Q: What does r2SCAN+rVV10 give for a lone W adatom on an Sn-doped W(110) surface (1/4 of top-layer sites substituted) (remark: the added element's arrangement is assumed)?
A: The shortest distance to an W atom at the most stable adsorption site is 2.47 Å, the adsorption height at the most stable site, measured from the clean surface's topmost atom is 1.24 Å, the Bader charge at the preferred adsorption site is -0.19 e and the abs(ms) of the adatom from Hirshfeld partitioning, lowest-energy adsorption site is 0.00 μ_B.

Q: What does r2SCAN+rVV10 give for a single Rh adatom on the bare W termination of WC(0001)?
A: The nearest-neighbour distance to W at the saddle point for the most facile hop is 2.45 Å, the saddle-point height over the outermost atom of the clean surface, lowest-energy hopping path is 1.90 Å, the q_Bader(TS), lowest-barrier hop is -0.68 e and the absolute Hirshfeld spin moment of the adatom at the saddle point of the easiest hop is 0.73 μ_B.